{"compound": "diffusion of the interstitial N along the Σ9 (221)[1-10] symmetric tilt grain boundary in CsCl-type NiAl", "method": "DFT (PBEsol)", "remark": "not checked against measurements", "energy change on moving the defect from bulk NiAl to the boundary (negative if energetically favourable) [eV]": -1.28}
{"compound": "diffusion of the pair of substitutional Si and a vacancy on Ni sites along the coincidence interface of NiAl(110) with Si-terminated 3C-SiC(111)", "system": "10:14 heterointerface supercell, azimuthal angle 10.9°, misfit strain of 1.4% and -0.6% accommodated in SiC", "method": "DFT (PBEsol)", "remark": "the same calculation in r2SCAN missed its lab check; an idealized interface; the defect's lowest form includes an antisite, and might come apart", "energy change on moving the defect from bulk NiAl to the boundary (negative if energetically favourable) [eV]": -1.04}